Simulation summary

Q: What does DFT-r2SCAN give for MgGe2W3O12 in R-3c?
A: The ρ is 5.44 g/cm^3 and the cohesion energy is 5.84 eV per atom.

Q: What does DFT-r2SCAN give for orthorhombic B10O9N4 in #38?
A: The enthalpy of formation is -2.12 eV per atom.

Q: What does DFT-r2SCAN give for tetragonal Co4La3Si4I in #119?
A: The volume is 20.6 Å^3/atom.

Task: estimate the DFT-r2SCAN result for cubic GaZn3Li3As4 in #215.
Answer: magnetic moment 0.00 μB per atom

Q: What does DFT-r2SCAN give for monoclinic Hf2O2SeS in #4?
A: The ρ is 8.76 g/cm^3, the signed distance to the hull of all other phases (positive above) is 37 meV atom⁻¹ and the cohesion energy is 6.69 eV per atom.

Q: What does DFT-r2SCAN give for orthorhombic HfBaSeS2 in #62?
A: The volume is 25.6 Å^3/atom.

Task: estimate the r²SCAN+rVV10 result for orthorhombic CO4SF2(110) surface in #35.
Answer: specific surface energy 0.12 J/m2

Task: estimate the r²SCAN+rVV10 result for orthorhombic ordered CdTe0.25Se0.75 in #25.
Answer: magnetic moment 0.00 μB per atom